DFT results

PBEsol with a finer k-mesh on r2SCAN+rVV10 geometries gives a shorted metal-ferroelectric-metal structure of Pca2_1 HfO2(001) with Ag(111) as top and bottom electrodes (single-domain slab with 8 cation planes, fcc silver strained to fit it, atomically abrupt interfaces, polarization measured from the cubic fluorite structure) (remark: the same calculation in r2SCAN+rVV10 missed its lab check; includes any change in the interface's bonding) a Φn(P away from electrode) − Φn(P toward electrode) of 0.39 eV.

r2SCAN-D4/SMD//B3LYP-D4 predicts that the aqueous SiF3-OSiH3 + H3PO4 reaction (Si–O cleavage, SiO2 cluster model) (with 3 extra explicit water molecules and 1 M etchant, via an associative route) (remark: this method missed its lab check; the change with temperature is unreliable) has a per-bond log10 TST rate (rate in s⁻¹) for 1 M etchant at T = 80 °C of 4.9 and a per-bond log10 TST rate (rate in s⁻¹) for 1 M etchant at T = 160 °C of 4.3.

r2SCAN+rVV10 predicts that the reaction Si-CH3 + NH3 → Si-NH2 + CH4 of one molecule with one Si-CH3 bond in porous OSG low-k dielectric (SiCOH) with Si:CH3 = 3:2 (represented by Si27C18O45H54) (one bond chosen as representative, 1.83 Å long, coordination 3 O + 1 C at the attacked Si and 3 H + 1 Si at the leaving C, angles to the bond at that C 110°, 110°, 112°) (remark: this method missed its lab check on reaction energies; the glass is a bond-switching model) has a net reaction energy (zero at infinitely separated molecule and glass, byproduct evolved as free gas, exothermic negative) of -0.68 eV.

transition-state theory with Eckart tunneling on r2SCAN-D4//ωB97X-D3(BJ) predicts that the gas-phase reaction WCl5 + Si(CH3)(OSiH3)3 → W(CH3)Cl4 + SiCl(OSiH3)3 (second reactant: a molecular model of a methyl; surface modeled: a low-k organosilicate) (remark: not checked against measurements; strong spin-orbit coupling is left out) has a log₁₀ of the rate coefficient in cm³ molecule⁻¹ s⁻¹ at 100 °C in the high-pressure limit of -38.5, a log₁₀ of the rate coefficient in cm³ molecule⁻¹ s⁻¹ at 200 °C in the high-pressure limit of -33.8, a log₁₀ of the rate coefficient in cm³ molecule⁻¹ s⁻¹ at 300 °C in the high-pressure limit of -30.8 and a log₁₀ of the rate coefficient in cm³ molecule⁻¹ s⁻¹ at 400 °C in the high-pressure limit of -28.6.

PBE0-D3(BJ) on r2SCAN+rVV10 geometries predicts that the reaction Si-O + HF → Si-F + H-O of one molecule with one Si-O bond in amorphous-phase Zn2SiO4 (at one typical 1.65 Å bond of the attacked SiO4 unit, leaving O shared by 1 Si and 2 Zn, its other bonds at 117° and 134° to this one) (remark: not checked against measurements; a learned potential made the glass; the search is unsure in glasses with a metal) has a ΔE(free molecule + empty glass → pre-reaction complex) of -0.01 eV.

HISS predicts that O interstitial in amorphous In-Ga-O (In:Ga = 1:2) (site forming a peroxide in charge state 0, one O bonded to Ga (1.95 Å) and In (2.18 Å), the other to two In (2.14 and 2.15 Å)) (remark: a learned potential made the glass; not checked against measurements, and a related check on crystals missed; one site in one model; includes a lasting rearrangement of the glass) has an E_CBM - E(−2/0) of 1.34 eV and an E(−2/0) - E_VBM of 2.67 eV.

HSE06 predicts that Se-substitutional C in freestanding ML 2H-MoSe2 (remark: not checked against measurements) has a formation energy when neutral (from graphite and solid Se) of 3.45 eV.

r2SCAN+rVV10 gives the HI/TiN(100) adsorption system with a bare substrate (adsorbed without dissociation, 0.86/nm²) (remark: this method missed its lab check; the program warned about an electronic state; at best metastable, as a reacted form is lower in r2SCAN+rVV10) an adsorption energy E_ads (negative = exothermic) of -0.43 eV.

r2SCAN gives an O atom (bonded to 1 Ga and 2 Zn at 1.80 to 2.13 Å) in amorphous 1:3:6 indium-gallium-zinc oxide (sample 2, generated by quenching, no defect introduced) (remark: such values missed their lab check; a learned potential made the glass) a ¹⁷O NMR quadrupolar coupling parameter C_Q of 3.76 MHz and a ηQ of 0.74.

TASK on r2SCAN geometries predicts that GaAs (space group F-43m) doped with 8.1×10²⁰ cm⁻³ Si occupying 3.7% of the Ga sublattice (periodically repeated neutral dopants, lattice constants fixed at the undoped r2SCAN values, no SOC) (remark: not checked against measurements) has a ΔEC on doping, lowest sublevel of the split edge of -0.164 eV, a spectral weight of the lowest level formed by splitting of the conduction band edge Ec of 81 %, a shift of the second-lowest split CBM level upon doping of 0.273 eV and a spectral weight of the first excited sublevel of the split conduction band minimum (CBM) of 18 %.

LAK + Boltzmann transport with a constant mean free path gives In2PdSr (Cmcm) (geometry optimized at the r²SCAN level, axis convention a < c < b) (remark: the same calculation in r2SCAN missed its lab check) an initial slope dρ_H/dB of the ordinary Hall resistivity for B ∥ a at 295 K (negative if electron-like) of -3.43 ×10⁻¹⁰ m³/C, an ordinary RH at 295 K (H ∥ b, low-field limit, negative if electron-like) of 5.77 ×10⁻¹⁰ m³/C, a RH (ordinary, B → 0, B ∥ c, T = 295 K, negative if electron-like) of 1.34 ×10⁻¹⁰ m³/C and a direction-averaged ordinary low-field Hall coefficient RH at 295 K (negative for electrons) of 1.23 ×10⁻¹⁰ m³/C.

CCSD(T)//ωB97X-D3(BJ) predicts that the oxidative addition reaction PtCl2(CO) + SiH2Cl2 → Pt(SiH2Cl)Cl3(CO) in the gas phase (remark: the same calculation in ωB97M-V missed its lab check on transition metals' reaction enthalpies; a species has a lower, rearranged form) has a ΔH of reaction at 298 K of -27.0 kJ/mol.